[r2SCAN+rVV10] Rb₃Ho₃US₈ (R3̄m, No. 166): atomic volume = 28 A^3/atom
[DFT-r2SCAN] Mg₂Ir₂Ga (P4/mbm, No. 127) (remark: metallic, and in good metals electrons carry most of the heat): B/G ratio = 2.31, longitudinal speed of sound = 4.58 km/s, shear-wave speed c_s = 2.40 km/s, mean acoustic wave velocity = 2.69 km/s, Debye characteristic temperature = 313 K, lower limit of lattice thermal conductivity = 0.80 W/m·K